[LAK] MoPt₂Si₃ (space group Pmc2₁), geometry optimized at the r²SCAN level, axis convention a < c < b: ⟨vF⟩ = 6.75 ×10⁵ m/s